LDA on r2SCAN+rVV10 geometries gives a free-standing (101)-oriented anatase TiO2 film (I41/amd, 4 cation layers thick) (2×1 cell, with 2 × (O replaced by 2 F) on each face per 39 Å² cell) (remark: not checked against measurements) a specific surface energy (mean of both faces, relative to the crystal and free HF and H2O at 0 K) of -0.5 J m-2, a reaction energy relative to the bare film per O replaced by 2 F, consuming HF and releasing H2O (negative if favorable) of -1.554 eV and a magnitude of the vacuum-level offset between the two faces of 0.00 eV.
r2SCAN+rVV10 predicts that a slab model of the monoclinic HfO2 (110) surface (P21/c, free-standing, 8 cation layers) (1×2 cell, bare) (remark: not checked against measurements) has a specific surface energy (mean of both faces) of 1.9 J m-2, a total energy relative to the bulk m-phase (P21/c) of 561.2 meV per cation and a magnitude of the vacuum-level offset between the two faces of 0.00 eV.
LDA on r2SCAN+rVV10 geometries predicts that a slab model of the monoclinic ZrO2 (001) surface (P21/c, free-standing, 6 cation layers) (with 1 × (O replaced by NH) on each face per 27 Å² cell) (remark: not checked against measurements) has a specific surface energy (mean of both faces, relative to the crystal and free NH3 and H2O at 0 K) of 2.5 J m-2, a total energy referenced to the monoclinic (P21/c) bulk crystal and isolated NH3 and H2O at T = 0 K of 691.0 meV per cation and a total-energy change per substitution of NH for O on the bare film, with uptake of NH3 and release of H2O (negative when energetically favoured) of 1.064 eV.
rev-vdW-DF2 predicts that the (111) surface plane of NiSi (Pnma) (outer planes as cut: Ni/Si/Si/Ni at depths of 0.0/0.1/0.2/0.3 Å, axes: 5.2 × 3.4 × 5.6 Å) (remark: not checked against measurements) has a specific surface energy of 2.1 J m-2.